Simulation summary

formula	symmetry	system	method	result	observed
GeV2S4	Fd-3m	(100) surface	r2SCAN	specific surface energy 0.55 J/m^2	-
Co2SiO4	I-42d, no. 122	-	HSE06	theoretical E_g (direct) 4.26 eV; theoretical density 4.33 g/cm^3; E_compound − E_competing phases -16 meV per atom	Co2SiO4 (olivine, Pnma): density 4.719 g/cm³ (from X-ray cell)
Rb2SrTc2O5F2	I4/mmm, no. 139	-	r2SCAN	site magnetic moment (max.) 1.41 μ_B; saturation magnetization 0.00 T; magnetic energy difference ΔE = E_other − E_FM (lowest-energy other order) -427 meV per magnetic atom	-
antiperovskite MgCo3C	Pm-3m	(111) surface	PBEsol	specific surface energy 2.55 J/m^2	-
BiSc3Te6 (bismuth scandium telluride)	P2/m, no. 10	-	r²SCAN+rVV10	net magnetization 0.00 μB per atom	-
NiBF6	P-1	-	r²SCAN+U	net magnetization 0.00 μB per atom	-
W2RuC (tungsten ruthenium carbide)	Amm2, no. 38	-	r2SCAN	theoretical density 15.71 g/cm^3; E_compound − E_competing phases 129 meV per atom; E_coh 7.44 eV per atom; density of states at the Fermi energy 0.41 per eV per atom	-
Cs2BaSi4 (cesium barium silicide)	P213, no. 198	no spin	r2SCAN	ΔE_f -0.26 eV per atom	-
Fe3ScRh2O9 (iron scandium rhodium oxide)	P63/mcm, no. 193	-	r²SCAN+U	compression modulus 206 GPa	-
intermetallic ThIrCu	Pnma, no. 62	(101) facet	r2SCAN	specific surface energy 1.44 J/m^2	-
SrAl3B (strontium aluminum boride)	Amm2, no. 38	-	r2SCAN	net magnetization 0.00 μB per atom	-
Cd3Be2O5 (cadmium beryllium oxide)	P42/mnm, no. 136	-	r2SCAN	theoretical band-gap energy 1.03 eV	-